Calculations on Pt4Cd3Al (I4/mmm, No. 139) with HSEsol yield a bulk modulus B_0 of 181 GPa.
With MACE-MPA-0 (machine-learned potential), we obtain for TaCu5 (P4/mmm, No. 123) a bulk modulus B_0 of 128 GPa.